First-principles data

formula & case & theory & remark & stable charge with the Fermi level at the VBM of GaN [e] & stable charge with the Fermi level at the CBM of GaN [e] \\
\hline
Ga on Si's site near the interface of SiO2 on the polar faces of GaN & 2.0 Å into the amorphous SiO2 from interface 2, the N face, (000-1), of GaN against SiO2, at a site bonded to 1 N + 3 O & HSE06 & one site in one model; shallow levels aren't counted & 1 & -1 \\